Simulation summary

Crystal; Space group; Case; Functional; Remark; Result
tetragonal FeNi2; I4/mmm; -; DFT-PBE; without LO-TO splitting; highest optical phonon frequency at Γ 279 cm-1
tetragonal TiCoNiSi2(100) surface; I-4m2; d_slab = 3.6 Å; DFT-PBE; -; work function Φ 4.31 eV
hexagonal Sc2In; P63/mmc; neutral v_In, 36-atom cell, Sc-rich growth conditions; DFT-PBE; -; E_f 0.97 eV
zinc-blende titanium carbide; -; -; PBE0; -; theoretical band gap 1.79 eV